crystal & case & method & remark & result \\
\hline
Mo(110) with half a monolayer of O adsorbed at three-fold hollows in a (2×1) pattern & I atom (bonded to Hf) of intact adsorbed HfI4, surface coverage 0.89 nm⁻² & r2SCAN ΔSCF on r2SCAN+rVV10 geometries & not checked against measurements & initial-state component of the I 3d5/2 binding energy shift with respect to I bound to Hf in gaseous HfI4, vacuum-referenced by adding the adsorbate-free surface's work function -0.36 eV \\
bare Rh(111) slab & I atom (in ISi; bonded to Si) of reacted SiI4 (split into ISi (on Rh) and 3 × I (on Rh)), surface coverage 1.01 nm⁻² & r2SCAN ΔSCF on r2SCAN+rVV10 geometries & not checked against measurements; other products may be lower & initial-state component of the I 3d5/2 binding energy shift with respect to I bound to Si in gaseous SiI4, vacuum-referenced by adding the adsorbate-free surface's work function 0.30 eV \\
bare Cu(111) slab & I atom (in ISi; bonded to Si) of reacted SiI4 (split into ISi (on Cu) and 3 × I (on Cu)), surface coverage 1.14 nm⁻² & r2SCAN ΔSCF on r2SCAN+rVV10 geometries & not checked against measurements; other products may be lower & initial-state component of the I 3d5/2 binding energy shift with respect to I bound to Si in gaseous SiI4, vacuum-referenced by adding the adsorbate-free surface's work function 0.15 eV \\